- Na₃Dy₄AgCu₂₄O₃₂ (Im-3): r²SCAN+U (remark: 4f moments left out) maximum magnetic moment on an individual atom 0.60 μ_B, saturation magnetization 0.00 T, FM stabilisation energy against the most favourable competing order -69.6 meV per magnetic atom
- EuY17Ga5SiO36 (Cm), (11-1) surface: DFT-r2SCAN γ_surf 1.07 J/m^2
- Ba₂Nd₂Fe₄O₁₁(110) (Cmmm): r²SCAN+U γ_surf 1.11 J/m^2
- Zr₃Sn₂ON (P2/m): DFT-r2SCAN compression modulus 132 GPa
- Zn₂P₃N₆ (I-43m): DFT-r2SCAN computed smallest direct band-gap energy Eg,dir 3.26 eV
- MgTh2O2Te3 (I4/mmm): r²SCAN+rVV10 total magnetic moment per atom 0.00 μB per atom
- Tc₃GeAs₆ (R-3m): DFT-HSE06 computed smallest direct band-gap energy Eg,dir 1.13 eV
- LiMgOF (P4/mmm): DFT-r2SCAN calculated density 3.03 g/cc, E_compound − E_competing phases 308 meV atom⁻¹, cohesive energy (E_coh) 4.52 eV atom⁻¹